At the GGA-PBE level, AlTi$_{2}$N$_{3}$ (P$\bar{3}$m1) shows a volume of 9 Å³/atom.
At the DFT-LDA level, CdPb$_{2}$S$_{2}$Se (P3m1) shows a volume of 24 Å³/atom.